Calculated properties

[hybrid DFT (HSE06)] Pt3Au2 (P-3m1), +3% isotropic strain within the (11-20) plane: density of states within about 0.2 eV of the Fermi level = 0.574 states/eV per atom, energy relative to the unstrained cell = 27.05 meV/atom, mean in-plane stress, positive in tension = 9.002 GPa
[SCAN+rVV10] Ti5Ir4Al (P4/mmm): density of states within about 0.2 eV of the Fermi level = 0.939 states/eV per atom
[DFT (LDA)] GaAl2P3 (Immm): density of states within about 0.2 eV of the Fermi level = 0.427 states/eV per atom
[LDA (VWN)] Sc4InAl (P-6m2), shear strain of +1.5% between the [0001] and [1-100] directions: density of states within about 0.2 eV of the Fermi level = 1.425 states/eV per atom
[DFT (r2SCAN)] NbAl5 (Cm): density of states within about 0.2 eV of the Fermi level = 0.352 states/eV per atom, Drude plasma energy (mean over directions) = 5.632 eV, resistivity times mean free path, ρλ (mean over directions) = 12.62 10⁻¹⁶ Ω m²
[DFT (r2SCAN)] Li3Al (Fm-3m): density of states within about 0.2 eV of the Fermi level = 0.391 states/eV per atom, mean Fermi velocity = 8.590 10⁵ m/s
[DFT (r2SCAN)] Ni5SiP (P4/mmm): density of states within about 0.2 eV of the Fermi level = 0.550 states/eV per atom
[LAK] Ir4N (Pm-3m): density of states within about 0.2 eV of the Fermi level = 1.484 states/eV per atom
[DFT (PBEsol)] NiAl2 (Cmmm): density of states within about 0.2 eV of the Fermi level = 0.415 states/eV per atom
[AM05] Ta3Cr5 (P4/mmm): density of states within about 0.2 eV of the Fermi level = 0.604 states/eV per atom
[WC] Ni7Ge (Fm-3m), +3.6% isotropic strain within the (001) plane: density of states within about 0.2 eV of the Fermi level = 1.376 states/eV per atom, spin polarisation near the Fermi level = -59.19 %, largest spin moment on one atom = 0.553 μB
[hybrid DFT (HSE06)] MgTiCuZn (F-43m), +3% isotropic strain within the (110) plane: density of states within about 0.2 eV of the Fermi level = 0.424 states/eV per atom, mean Fermi velocity = 5.334 10⁵ m/s, energy relative to the unstrained cell = 15.66 meV/atom, mean in-plane stress, positive in tension = 5.191 GPa
[AM05] Ni2Sn (Pmmn): density of states within about 0.2 eV of the Fermi level = 0.481 states/eV per atom
[DFT (r2SCAN)] SrMgAl3 (I-4m2): density of states within about 0.2 eV of the Fermi level = 0.254 states/eV per atom
[HISS] Ti4AuGaC2 (P-6m2) (remark: doubtful: the average over energy may be far from the value at the Fermi level itself, and can even change the other way): density of states within about 0.2 eV of the Fermi level = 0.453 states/eV per atom
[DFT (r2SCAN)] GaAl4N3As2 (R3m): density of states within about 0.2 eV of the Fermi level = 0.133 states/eV per atom